DFT results

[r²SCAN ΔSCF on r²SCAN+rVV10 geometries] hydroxylated monoclinic HfO2(-111), with 2.3 terminal OH, 2.3 bridging OH and 2.3 H2O per nm², surface Hf atom (bonded to 7 O; 2.0 Å below the adsorbate-free surface's top heavy atom) beside reacted HF (split into F (on Hf) and H (on O)), coverage 0.76 per nm² (remark: its lab check passed, but had no case like this; other products may be lower; less sure for a transition metal in a compound): core-level Hf 4f7/2 binding-energy shift (relative to the substrate's own line) = 0.27 eV, initial-state part of the Hf 4f7/2 shift (relative to the substrate's own line) = 0.11 eV, final-state (screening) part of the Hf 4f7/2 shift (relative to the substrate's own line) = 0.16 eV